First-principles data

* clean (111) facet of Cu, tricarbonyl(trimethylenemethane)ruthenium adsorbed on a full inhibitor layer of methanesulfonic acid (bound by MeSO3H → CH3SO3* + ½ H2; 5.4 per nm²), cell footprint 1.48 nm²: transition-state theory on r2SCAN+rVV10 (remark: not checked against measurements; the reference layer relaxed to a lower form; with estimated vibrations) log10 of the rate constant of molecular desorption in s⁻¹ (150 °C) 12.9
* elementary step SiBrCl3* + * → SiCl3* + Br* on tetragonal WSi2(112) with Si termination: optB88-vdW//rev-vdW-DF2 (remark: the same calculation in rev-vdW-DF2 missed its lab check) activation barrier from the adsorbed reactant 0.39 eV, energy of the transition state relative to the gas-phase reactant -0.17 eV
* amorphous InGaZnO4 with a low mass density of 4.75 g cm⁻³, O atom (bonded to 1 In, 1 Ga and 1 Zn at 1.89 to 2.09 Å), quenched sample no. 6, free of defects: DFT-r2SCAN (remark: such values missed their lab check; a learned potential made the glass) quadrupole coupling C_Q of ¹⁷O 4.15 MHz, field-gradient asymmetry η 0.29
* amorphous phase of In-Ga-Zn-O with 2:2:1 cation stoichiometry, O atom (bonded to 3 In and 1 Zn at 1.98 to 2.24 Å), quenched sample no. 1, free of defects: LAK on r2SCAN geometries (remark: such values missed their lab check; a learned potential made the glass; the sign means little, as η is near 1) quadrupole coupling C_Q of ¹⁷O -1.53 MHz
* amorphous phase of In-Ga-Zn-O with 1:1:4 cation stoichiometry, O atom (bonded to 1 In and 3 Zn; 2.93 Å from the defect) at an O vacancy holding one H (charge +1; as H on metal; the missing O was bonded to 4 Zn; nearest metals Zn at 2.1 Å, Zn at 2.3 Å, Zn at 2.4 Å, Zn at 2.6 Å and Zn at 3.3 Å): DFT-r2SCAN (remark: such values missed their lab check; a learned potential made the glass; includes a lasting rearrangement of the glass; the sign means little, as η is near 1) quadrupole coupling C_Q of ¹⁷O -1.48 MHz, field-gradient asymmetry η 0.99
* an O vacancy with added H near the interface of amorphous HfO2 on amorphous InGa3Zn2O8, 2.5 Å into the amorphous InGa3Zn2O8 from interface 1: DFT-r2SCAN (remark: one site in one model; the passivant doesn't stay bonded at the defect; this method missed its lab check) O-H bond length (charge state +3) 0.982 Å, harmonic O-H stretch wavenumber (charge state +3) 3397 cm-1, anharmonic O-H stretch wavenumber (charge state +3) 3126 cm-1, harmonic O-D stretch wavenumber (charge state +3) 2473 cm-1, anharmonic O-D stretch wavenumber (charge state +3) 2331 cm-1
* h-BN-like AlN with 8.33% In substitution on the cation sublattice, layers constrained to be planar, -3% biaxial strain relative to the wurtzite phase's (0001) plane, one Al44In4N48 SQS cell: DFT (LDA) (remark: not checked against measurements) lattice constant a 3.028 Å, lattice constant c 4.742 Å
* rock salt-type Al0.67Sc0.33N:Ga (16.7% of cations), zero pressure, one Al24Sc16Ga8N48 SQS: r2SCAN+rVV10 volume per cation site 19.04 Å³
* Ge dangling bond with two Ge and one Si back-bond near the SiO2/Si0.25Ge0.75(001) interface, the Si0.25Ge0.75 relaxed, 0.5 Å into the Si0.25Ge0.75 from interface 2, total charge 0, reaction: Ge• + H2 → Ge-H + H: r2SCAN+rVV10 (remark: one path at one site in one model; the released atom ends up bonded, not free; the reactants have a lower arrangement; the same calculation in HSE06 missed its lab check) energy of the initial state relative to the neutral dangling bond alone and H2 in the gas 0.58 eV
* anatase TiO2:Dy,H (1 Dy replacing Ti, 1 interstitial H, 8-formula-unit cell), lowest-energy config. found, stress σ = 0, s.g. P1, ideal anatase axes a ≤ b: DFT (LDA) (remark: not checked against measurements) lattice constant a 3.724 Å, lattice constant b 3.741 Å, lattice constant c 10.055 Å, volume per formula unit 35.02 Å³, largest deviation of a cell angle from 90° 1.2 degrees
* reaction Ru(dmbd)* + O* → Ru* + CH3C(CH2)C(CH2)(CH3)O* on Ru(10-11), dmbd: 2,3-dimethylbutadiene: r2SCAN+rVV10//rev-vdW-DF2 (remark: the same calculation in rev-vdW-DF2 missed its lab check; the saddle is only one stage's, and another may be higher; DFT didn't follow the whole path) activation barrier from the separately adsorbed reactants 2.77 eV
* Ta(NH2)F(ads) → Ta(NH2)(ads) + F(ads) on ε-TaN(10-11) (N termination): optB88-vdW//rev-vdW-DF2 (remark: the same calculation in rev-vdW-DF2 missed its lab check) activation barrier from the adsorbed reactant 0.96 eV
* reaction CoCp(CO)2* + H* → Co(CO)2* + CpH* on Co/Si-terminated CoSi2(110): harmonic transition-state theory on RPBE//rev-vdW-DF2 (remark: the saddle is only one stage's, and another may be higher; DFT didn't follow the whole path) log10 of the forward rate constant in s⁻¹ (200 °C, per site at unit coverages) 7.0, log10 of the forward rate constant in s⁻¹ (300 °C, per site at unit coverages) 8.2, log10 of the forward rate constant in s⁻¹ (400 °C, per site at unit coverages) 9.0, log10 of the backward rate constant in s⁻¹ (300 °C, per site at unit coverages) 0.9
* cubic diamond (C), Sc at a substitutional site (ScC), energetically preferred configuration in each charge state: DFT-HSE06 (remark: the spin is unsure) transition level above valence band (+1/0) 0.78 eV, pressure coefficient of the transition level's height above the valence band (+1/0) 1 meV/GPa, pressure coefficient of the transition level's depth below the conduction band (+1/0) 4 meV/GPa
* polar orthorhombic HfO2 (space group 29) with a cation-site Ti fraction of 6.25%, (001) film, +1% biaxial strain, Hf30Ti2O64 SQS cell, single domain, axis 1 = long axis, axis 3 ∥ P (fluorite reference): DFT-r2SCAN (remark: not checked against measurements) piezoelectric constant e33 -1.93 C/m², piezoelectric constant e31 -3.50 C/m², piezoelectric constant e32 -2.08 C/m², piezoelectric constant e15 -0.66 C/m², piezoelectric constant e24 0.48 C/m²
* two-atom system of uncharged Cd and Lu in free space, lowest electronic state found, interaction energy divided by the bare nuclear Coulomb repulsion: scalar-relativistic r2SCAN (remark: not checked against measurements) screening function (0.9 Å apart) 0.00727, screening function (1 Å apart) 0.00500, screening function (1.1 Å apart) 0.00351, screening function (1.2 Å apart) 0.00250, screening function (1.3 Å apart) 0.00180, screening function (1.4 Å apart) 0.00130